DFT results

GGA-PBEsol run on ordered InAs0.5Sb0.5 [P3m1], (11-20) facet, 4.4-Å-thick slab finished: EA = 3.66 eV
LDA run on AlIn4GaTe3Se3, sheet (remark: doubtful: it includes the strain energy of another functional's geometry) finished: formation energy per atom = -0.35 eV/atom